{"formula": "bare W(110)", "case": "reaction Hf(NMe2)4 → C8H23HfN4* + H* (by C-H scission; Hf(NMe2)4 = tetrakis(dimethylamido)hafnium) at a full inhibitor layer of (tert-butyl)(dimethylamino)dimethylsilane (bound by SiMe2(tBu)(NMe2) → SiC8H20N* + ½ H2; 2.0 per nm²), less one molecule per cell,, 1.48 nm² cell, gas at 10 Pa", "xc": "transition-state theory on optB88-vdW//r2SCAN+rVV10", "remark": "not checked against measurements; an unconfirmed saddle; with estimated vibrations", "Arrhenius activation energy for reaction from the adsorbed state (250 °C) [eV]": 0.37, "log10 of the rate constant from the adsorbed state in s⁻¹ at 250 °C": 9.5, "log10(k_rev/s⁻¹) at 250 °C": -1.6, "log10 of the reactive uptake coefficient at 250 °C": -4.0}
{"formula": "pristine Ru(0001)", "case": "reaction RuO4 → RuO3* + O* at a full inhibitor layer of diethyl sulfide (bound by Et2S → C2H5S* + C2H5*; 2.5 per nm²), less one molecule per cell,, 10 Pa gas pressure, 1.57 nm² cell", "xc": "transition-state theory on optB88-vdW//r2SCAN+rVV10", "remark": "not checked against measurements; a structure isn't fully relaxed; from a constrained structure, not a true saddle; the inhibitors move aside, over an unknown barrier; the product can fall back, so it assumes a further step that takes 1 s; with estimated vibrations", "log10 of the net turnover frequency in s⁻¹ at 150 °C, neglecting competing reactions": 2.2, "log10 of the net turnover frequency in s⁻¹ at 250 °C, neglecting competing reactions": 1.9, "log10 of the net turnover frequency in s⁻¹ at 350 °C, neglecting competing reactions": 1.7}
{"formula": "aminated monoclinic HfO₂(001) with 3.8 × 10¹⁴ cm⁻² bridging NH₂ and 3.8 × 10¹⁴ cm⁻² bridging OH", "case": "reaction [C6H6N]* + MoO2Cl2 → Cl* + [C6H6N]MoO2Cl at a full inhibitor layer of aniline (bound by aniline + NH2* → C6H6N* + NH3; 3.8 per nm²), less one molecule per cell,, lateral cell area: 1.06 nm²", "xc": "r2SCAN+rVV10", "remark": "not checked against measurements; the slab has a lower form", "reaction energy from the separated reactants to the separated products [eV]": 0.54}
{"formula": "OH-terminated amorphous SiO₂ (4.1 OH nm⁻²)", "case": "reaction O-H* + TiBr4 → O-TiBr3* + HBr at a full inhibitor layer of (dimethylamino)trimethylsilane (bound by SiMe3(NMe2) + H* → SiC3H9* + C2H7N; 2.8 per nm²), 10 Pa gas pressure, 1.45 nm² cell", "xc": "transition-state theory on r2SCAN+rVV10", "remark": "not checked against measurements; one patch of a glass that a learned potential made; the slab has a lower form; with estimated vibrations", "base-10 logarithm of the Arrhenius A factor for reaction from the adsorbed precursor state in s⁻¹ at 400 °C": 12.1, "log10 of the rate constant from the adsorbed state in s⁻¹ at 400 °C": -2.9}
{"formula": "bare TiN(100) surface", "case": "reaction [C3H4F3S]* + Ru(tmm)(CO)3 → [C3H4F3S]Ru(tmm)(CO)2* + CO (Ru(tmm)(CO)3 = tricarbonyl(trimethylenemethane)ruthenium) at a full inhibitor layer of CF3C2H4SH (bound by CF3C2H4SH → C3H4SF3* + ½ H2; 5.6 per nm²), 10 Pa gas pressure, 1.78 nm² cell", "xc": "transition-state theory on rev-vdW-DF2//r2SCAN+rVV10", "remark": "not checked against measurements; from a constrained structure, not a true saddle; with estimated vibrations", "Arrhenius activation energy for reaction from the adsorbed state (250 °C) [eV]": 8.39, "log10 of the rate constant from the adsorbed state in s⁻¹ at 250 °C": -69.5, "log10 of the reactive uptake coefficient at 250 °C": -86.0}
{"formula": "pristine Cu(111)", "case": "reaction AlEt3 → AlEt2* + Et* (AlEt3 = triethylaluminium) at a full inhibitor layer of aniline (bound by aniline → C6H6N* + ½ H2; 5.4 per nm²), lateral cell area: 1.48 nm²", "xc": "r2SCAN+rVV10", "remark": "not checked against measurements; a structure isn't fully relaxed; a surface atom is drawn up, over an unknown barrier; an inhibitor lifts off the surface, over an unknown barrier; from a constrained structure, not a true saddle; includes a rearrangement of the surface; the inhibitors move aside, over an unknown barrier", "transition-state energy relative to the separated reactants [eV]": 3.94, "transition-state energy relative to the adsorbed state [eV]": 4.49, "shift of the transition-state energy by the inhibitor, inhibited less uninhibited surface, each at its best site [eV]": 5.25}